Calculated properties

DFT-HSE06 predicts that the (100) surface of Ta3Mo in P21/m (10.6 Å film) has a theoretical E$_g$ of 0.00 eV. WC gives the (10$\bar{1}$0) surface of InMg$_5$ in R32 (7.9 Å film) a theoretical E$_g$ of 0.00 eV. DFT-HSE06 predicts that the (10$\bar{1}$0) surface of As$_2$Cr$_3$Fe$_3$Ge in P$\bar{6}$2m (20.4 Å film) has a theoretical E$_g$ of 0.00 eV. DFT-HSE06 predicts that CoFe$_3$In$_4$Ti$_8$ in P1 has a theoretical E$_g$ of 0.00 eV.